Simulation summary

At the PBEsol level, ordered WSi0.5Ge0.5 (Cmmm) shows a volume of 14.8 Å³ per atom.